DFT results

Zn2Sb2O7 (#15) / GGA-PBEsol (remark: doubtful: two programs disagree under PBEsol) / calculated band gap: 1.50 eV
RhCu2 (I4/mmm) / HSE / volume: 12.5 Å³ per atom